First-principles data

r2SCAN meta-GGA run on amorphous oxide of Ga and Zn in the atomic ratio 1:2, O atom (bonded to 1 Ga and 3 Zn; 3.46 Å from the defect) (the lower in shift of 2 such) at an O vacancy holding two H (charge +2; as one H on metal and a hydroxyl; the missing O was bonded to 2 Ga and 1 Zn; nearest metals Ga at 1.9 Å, Ga at 1.9 Å, Ga at 2.9 Å, Zn at 3.0 Å and Zn at 3.3 Å) (remark: not checked against measurements; a learned potential made the glass; without the cell's charged background, about 0.2 eV higher per unit of positive charge; with the core hole its sign may differ) finished: O 1s binding energy shift in the initial-state approximation, relative to the O mean in the pristine film = 0.34 eV, initial-state O 1s core-level binding energy shift relative to the same atom in the defect-free structure = 0.04 eV
r2SCAN molecular dynamics run on SiO2 α-quartz (0001) surface with 9.7 geminal SiOH per square nanometre after addition of 2.8 HF per square nanometre, one impact of a neutral 50 eV Ar atom, incident along the normal, on a line that passes 1.49 Å from H 2.4 Å above the top and 1.65 Å from O 1.6 Å above the top, slab at 0 K (remark: the total energy wasn't well conserved; one trajectory, not a mean) finished: final kinetic energy of the remaining atoms after 252 fs = 15.95 eV, change in potential energy ΔU at the end of the trajectory, t = 252 fs = 21.14 eV, energy lost to the surrounding solid (modeled as damping) by the end of the simulation at 252 fs = 12.44 eV
r2SCAN+rVV10 run on H-terminated Si0.5Ge0.5(100)-(2×1) (one H per dimer atom), band of the bend of GeH bonded to three Si (2 modes per cell), cell area 1.2 nm² (remark: not checked against measurements; one random arrangement of the alloy) finished: integrated IR absorption intensity per cell, polarised along the surface normal = 0.2 km/mol
RPBE//rev-vdW-DF2 run on reaction H2* + Cl* → HCl* + H* on Al-terminated Al3Ti(110) precovered with 11.4 Cl per nm², surface cell area 1.4 nm² (remark: the surface itself rearranges; the layer rearranges into a lower form than its reference; an adsorbed state may be short-lived; the layer has a lower arrangement that the search missed; the barrier may be far too high, as the path may not begin at the reactant's lowest pose; the layer rearranges into a higher form than its reference, and a lower one may exist; may include a further rebuilding of the surface; a lower path, on which other bonds change too, may exist; a lower path may have been missed) finished: Ea of the reverse step, with the products adsorbed apart as the reference = 2.91 eV
HSE06 on r2SCAN geometries run on amorphous oxide of In and Ga in the atomic ratio 1:5, O vacancy (charge +1) (remark: not checked against measurements; a learned potential made the glass; such forms are almost never the stable ones; some sites may ionize in a larger cell; some sites aren't minima in HSE06) finished: total In, Ga and H hyperfine broadening of the ESR signal (1σ), average of 27 sites = 153.1 mT, σ of the entire EPR pattern (In, Ga and H hfs), min of 27 sites = 53.5 mT, second-moment width √M2 of the whole EPR spectrum from In, Ga and H hyperfine couplings (highest of 27 sites) = 714.9 mT, spread in overall ESR rms width from combined In, Ga and H hfs (1σ over 27 sites) = 147.6 mT
r2SCAN+rVV10 run on short-circuited capacitor of (001)-oriented monoclinic ZrO2 (space group P21/c) with (110)-oriented iridium electrodes, 8-cation-layer film on the polar-phase lattice, 2-fold axis a parallel to the polar phase's long axis, fcc Ir coherently strained to the film, sharp interfaces, monodomain (remark: not checked against measurements) finished: P⊥ (E = 0, mid-film structure, vs. cubic fluorite) = 0.0 μC/cm², electric displacement field at the center of the film = 0.0 μC/cm², εzz at the film center (relative to bulk at the same in-plane lattice) = 0.9 %
G0W0@ωB97X-D3(BJ)//ωB97X-D3(BJ) run on gaseous CH2I2, name: diiodomethane (remark: not checked against measurements) finished: EB of occupied level 9 (numbered from the HOMO, degenerate levels grouped) = 21.6 eV, EB of occupied level 10 (numbered from the HOMO, degenerate levels grouped) = 24.5 eV
DD-PBE0 on HSE06 geometries run on monoclinic HfO2 (P21/c, No. 14), selenium substituting for oxygen (SeO), charge -1, spin 1/2, on the O site with 3 Hf at a mean 2.08 Å, about C1 symmetry, nucleus: Hf with 6 O at 2.13 to 2.25 Å and 1 Se at 2.47 Å, with the most spin (remark: hardly checked against measurements for such a metal; the orbital term is left out, and may be large; the isotropic part lacks core polarization) finished: isotropic component of the ¹⁷⁷Hf hyperfine tensor = -23.5 MHz, axial part (A∥ − A_iso)/2 of the ¹⁷⁷Hf hyperfine tensor = -6.67 MHz
rev-vdW-DF2 run on CHCHCCHCHCHCC* + O* → CHCHCCCHCHCC* + OH* step on the (100) surface of Rh (remark: not checked against measurements) finished: energy change of the surface reaction, each species adsorbed on its own = 0.21 eV
r2SCAN meta-GGA run on hexagonal GaN, indium–germanium defect pair (InGa–GeGa), net charge +1 e finished: Q_N (Bader, single atom at r = 3.6 Å from the defect centre) = -1.61 e, mean Bader charge on 4 Ga atoms at 4.2 Å from the defect centre = 1.62 e, Q_Ga (Bader, single atom at r = 4.8 Å from the defect centre) = 1.62 e
transition-state theory on PBEsol with r2SCAN+rVV10's prefactor run on isolated Pd adatom at the A-type step (square microfacet) of Al(111) (remark: the same calculation in r2SCAN+rVV10 missed its lab check on barriers; the adatom is metastable, as it's lower once it enters or rearranges the surface; the prefactor is assumed, and may be tenfold off; only a scale, as the barrier is under 3 kT) finished: per-path rate constant for interlayer exchange down the step at 25 °C = 1.1e+12 s⁻¹, per-path rate constant for interlayer exchange down the step at 100 °C = 1.3e+12 s⁻¹, per-path rate constant for interlayer exchange down the step at 250 °C = 1.6e+12 s⁻¹, per-path rate constant for interlayer exchange down the step at 400 °C = 1.7e+12 s⁻¹
r2SCAN meta-GGA run on TaC (Fm-3m, No. 225), bromine interstitial defect (Br_{i}), kick-out geometry (lowest energy), Br in the C site with the ejected C nearby, neighbours of Br: 6 C, 6 Ta, host C moved off lattice positions, Br2(g) reference (remark: not checked against measurements; the small cell strains the interstitial, raising its energy) finished: E_sol (no ZPE) = 10.45 eV, heat of solution with zero-point correction = 10.48 eV
r2SCAN+rVV10 run on restructured clean m-ZrO2(001) after adsorption of 11.2 HF molecules per nm², 1.07 nm² surface cell (remark: a rebuilt layer, which a real surface needn't reach) finished: mean Bader charge per added hydrogen atom bonded to 1 O = 0.63 e, mean H-O bond length for added hydrogen bonded to 1 O = 0.970 Å
harmonic transition-state theory on optB88-vdW//rev-vdW-DF2 run on the reaction Cu(CF3C(O)CC(CF3)O)(hfac)* → Cu(hfac)* + CF3C(O)CC(CF3)O* on Al/Cu-terminated θ-CuAl2(101), hfac: hexafluoroacetylacetonate (remark: the same calculation in rev-vdW-DF2 missed its lab check on barriers) finished: common logarithm of the rate constant of the back reaction in s⁻¹ per site, at 300 °C and unit coverages = -3.1
r2SCAN+rVV10 run on free-standing (111) slab of nonpolar orthorhombic (Pbcn) Hf0.5Zr0.5O2 with 8 cation layers, Miller indices referred to a 4.9 × 5.7 × 5.2 Å cell, alternating Hf and Zr planes, clean surface (remark: not checked against measurements; it may have no barrier to the lower form; only metastable) finished: effective coordination number (ECoN) of cation layer 7 from the higher-vacuum-level surface = 5.8, effective coordination number (ECoN) of cation layer 8 from the higher-vacuum-level surface = 4.9
HISS run on N on O's site near the interface of amorphous Al2O3 on amorphous InGa3Zn2O8, 1.2 Å into the amorphous Al2O3 from interface 1, at a site bonded to 2 Al + 1 Ga, Fermi level at the VBM of amorphous InGa3Zn2O8, against N2 molecules and O2 molecules (remark: one site in one model; includes a wider rearrangement of the stack; not checked against measurements) finished: E_form(q = +3) = -1.00 eV
HSE06 hybrid DFT run on diamond cubic Si, bismuth–vacancy pair (E center) (VSi–BiSi), charge 0, spin 1/2, about Cs symmetry, nucleus: Si with 4 Si at 2.36 Å, 3.84 Å from the atom with the most spin, mean of 2 alike (remark: the ground state is unsure; may be spin-contaminated; the isotropic part lacks core polarization) finished: ²⁹Si isotropic hyperfine coupling constant = -24.7 MHz, axial component b of the ²⁹Si hyperfine tensor (A∥ = a + 2b) = -4.35 MHz
harmonic transition-state theory on r2SCAN+rVV10//rev-vdW-DF2 run on reaction H2O(a) + I(a) → HI(a) + OH(a) on Ni/Si-terminated (010) NiSi (axis setting b < a < c) (remark: the same calculation in rev-vdW-DF2 missed its lab check on barriers) finished: base-10 logarithm of the per-site forward rate constant in s⁻¹ at 200 °C and unit coverages = 2.9, base-10 logarithm of the per-site forward rate constant in s⁻¹ at 300 °C and unit coverages = 4.6, base-10 logarithm of the per-site forward rate constant in s⁻¹ at 400 °C and unit coverages = 5.9, common logarithm of the rate constant of the back reaction in s⁻¹ per site, at 300 °C and unit coverages = 8.5
rev-vdW-DF2 run on 2-atom Mg cluster on hydroxylated α-Al2O3(0001), with 15.3 bridging OH per nm², lowest-energy isomer identified, without surface reaction (remark: the same calculation in r2SCAN+rVV10 missed its lab check; the flat form isn't level) finished: Eb/n relative to isolated adatoms (positive = attractive) = -0.05 eV, energy required to detach a single atom from the cluster onto the bare surface as an isolated adatom = -0.10 eV, formation energy per atom relative to the bulk metal = 1.01 eV, binding energy per atom relative to free atoms (positive = bound) = 0.36 eV
rev-vdW-DF2 run on H transfer from adsorbed CHC to the Mo/Si-terminated tetragonal MoSi2(110) surface to give C2* and H* (remark: this method missed its lab check) finished: forward activation barrier from the adsorbed reactant = 1.03 eV
rev-vdW-DF2 run on reaction Ru(EtCp)2* → Ru(EtCp)* + (EtCp)* on Al/Ru-terminated RuAl(110) (remark: this method puts whole depositions too far uphill) finished: energy change of the surface reaction, each species adsorbed on its own = -1.84 eV
PBE0-D3(BJ)/SMD//B3LYP-D4 run on aqueous Si-O bond cleavage of Si(OH)2F-OH by HF plus H3PO4, 3 more waters included explicitly, 1 mol dm⁻³ etchant with its components already associated, proceeds associatively (remark: this method missed its lab check) finished: largest free energy barrier at 25 °C measured from the reactants or any preceding minimum = 41.2 kJ/mol, log10 of the per-bond transition state theory rate in s⁻¹ at 25 °C with 1 M preformed etchant complex = 5.6
rev-vdW-DF2 run on elementary step SiH3CH3* ⟶ CH3* + SiH3* on NiSi2(111) (Si termination) precovered with 1.7 PF3/nm², surface cell area 1.15 nm² (remark: not checked against measurements; an adsorbed state may be short-lived) finished: energy change of the surface reaction, each species adsorbed on its own = -0.94 eV
r2SCAN+rVV10 run on Tb-doped m-HfO2 (P21/c), 18.8 cat% Tb, with 4.69% compensating O vacancies, zero external stress, random alloy modelled by one Hf26Tb6O61 SQS (remark: not checked against measurements; the polar phase is strongly distorted) finished: energy above the polar orthorhombic phase (Pca2_1) = 31.7 meV per formula unit